Computed values

CaZr2SO8 (Cmmm, No. 65) by HISS → electron effective mass 0.95 m_e